Within MACE-MPA-0 (machine-learned potential), BaGa2GeMn (space group P4/mmm) (+2.4% (100) biaxial strain, out-of-plane dimension fixed) is found to have an E(ε) − E(0) of 11.32 meV per atom and an average of the two in-plane principal stresses (tension taken as positive) of 3.187 GPa. Ge2N2O (space group Cmc21) was studied in r²SCAN+D3(BJ), where its computed E_gap equals 3.45 eV. C2SiZr (space group P63mc) was studied in PBEsol on HSE06 bands + SOC, where its basal-plane μ_p at 300 K equals 149.8 cm²/Vs, its hole mobility along the c axis at 300 K equals 231.8 cm²/Vs, its 300 K average hole mobility in the plane of the applied strain equals 149.8 cm²/Vs and its hole drift mobility perpendicular to the plane of strain (T = 300 K) equals 231.8 cm²/Vs. Within DFT-PBEsol, Al3AsInP3 (space group P3m1) is found to have a computed minimum direct energy gap of 1.542 eV. InSbSn (space group P3m1) was studied in DFT-r2SCAN, where its DOS within ~0.2 eV of E_F equals 0.352 states/eV per atom, its average band velocity magnitude at E_F equals 9.698 10⁵ m/s, its G_H equals 23.79 GPa, its isotropic Young's modulus in the Voigt–Reuss–Hill (VRH) scheme equals 59.02 GPa, its C11 equals 72.98 GPa and its C12 equals 13.09 GPa. C2Nb4SbSi (space group P-6m2) was studied in DFT-HSE06, where its DOS within ~0.2 eV of E_F equals 0.407 states/eV per atom. Within DFT-PBEsol, Al2N7Sc5 (space group R-3m) is found to have a minimum optical phonon frequency ω_min at the Γ point (imaginary modes negative) of 92.50 cm-1, an isotropic average of the lattice thermal conductivity tensor at 300 K of 21.08 W/mK, a phonon thermal conductivity κ_ph in the plane normal to c at 300 K of 21.53 W/mK, a c-axis lattice thermal conductivity at 300 K of 20.20 W/mK and a κ_l,avg (300 K, no isotope scattering) of 21.09 W/mK. Al2As4BGa (space group R3m) was studied in GFN1-xTB (tight binding), where its bulk elastic modulus equals 80 GPa. AlBP2 (space group P-4m2) was studied in GLLB-SC, where its computed minimum direct energy gap equals 1.442 eV. CsH4K3O4 (space group P1) was studied in DFT-PBEsol (remark: doubtful: it relaxed to a cell whose proportions differ from the given one's by over 8%), where its hole effective mass (harmonic mean over directions) equals 2.590 m₀, its G_H equals 11.58 GPa, its isotropic Young's modulus in the Voigt–Reuss–Hill (VRH) scheme equals 30.30 GPa, its highest Gamma-point phonon wavenumber of the calculated cell equals 3323 cm-1, its energy of mixing ΔE_mix (reference states: KHO and CsHO, both in space group Cmc21) equals 18.79 meV per atom and its VRH Poisson's ratio equals 0.308. CuNb3O8 (space group C2/c) was studied in DFT-r2SCAN, where its formation energy per atom equals -2.57 eV atom⁻¹. Au2InPdSn2 (space group R3m) was studied in HSEsol, where its DOS within ~0.2 eV of E_F equals 0.328 states/eV per atom. CdSn4Te5 (space group I4/mmm) was studied in DFT-PBEsol, where its C33 equals 125.8 GPa, its C44 equals 13.66 GPa, its VRH Poisson's ratio equals 0.271, its longitudinal sound speed in the polycrystalline material equals 3.509 km s⁻¹, its transverse wave speed c_T in a polycrystalline solid equals 1.966 km s⁻¹ and its θ_D from the mean sound velocity equals 209.2 K. AlGa3O8Zn2 (space group R-3m) was studied in DFT-PBEsol, where its static ε_r equals 10.7. Within DFT-HSE06, Co4Ga6NiPt (space group I4/mmm) (under 5 GPa) is found to have a computed E_gap of 0.00 eV. ZnHgIn2F10 (space group P-1) was studied in SevenNet-0 (machine-learned potential), where its formation energy per atom equals -2.15 eV atom⁻¹. Au2PtTi (space group P4/mmm) was studied in DFT (LDA), where its computed E_gap equals 0.00 eV. Ge3Ta2 (space group I4/mmm) was studied in DFT-r2SCAN, where its formation energy per atom equals -0.03 eV atom⁻¹. Within PET-MAD-S 1.6+D3(BJ) (machine-learned potential), AsBrCaSr (space group R3m) is found to have a bulk elastic modulus of 33 GPa. Within PET-OMat-S+D3(BJ) (machine-learned potential), Sn3PtS6Se2 (space group P3m1) (+1.2% uniaxial strain along [11-20]) is found to have a minimum optical phonon frequency ω_min at the Γ point (imaginary modes negative) of 17.38 cm-1. Within DFT-HSE06, Ba2MnTeO6 (space group Fm-3m) (+0.75% biaxial strain in the (001) plane) (remark: not the ground state) is found to have a mass per unit volume of 6.564 g/cm³, an average nearest-neighbour interatomic distance of 2.149 Å, a shortest center-to-vertex distance in the Mn coordination polyhedron of 2.153 Å, a longest Mn bond length in the first coordination shell of 2.208 Å and an ε_zz (z normal to the (001) plane) of -0.695 %. Within LC-ωPBE, NiO6Ta2 (space group C2/m) is found to have a computed E_gap of 9.70 eV. In2TeS (space group Pmn21) (-1.2% uniaxial strain along [001]) was studied in DFT-PBEsol (remark: doubtful: the k-points may have missed a band edge, or a crossing of bands), where its computed E_gap equals 0.85 eV. Sc3N2 (space group P-3m1) was studied in DFT-r2SCAN, where its bulk resistivity × MFP, c direction equals 88.54 10⁻¹⁶ Ω m².